Simulation summary

[r2SCAN+rVV10] amorphous SiO2 with 4.1 OH per nm², dicarbonyl(methylcyclopentadienyl)(nitrosyl)molybdenum adsorbed on a full inhibitor layer of bis(dimethylamino)dimethylsilane (bound by SiMe2(NMe2)2 + H* → SiC4H12N* + C2H7N; 2.1 per nm²), 1.45 nm² cell (remark: one patch of a glass that a learned potential made; the slab has a lower form): closest H···Si contact, H of the molecule to Si of the surface = 3.08 Å, height of the precursor Mo atom above the topmost heavy atom of the undisturbed layer = 1.5 Å, Bader net charge of the adsorbate = -0.01 e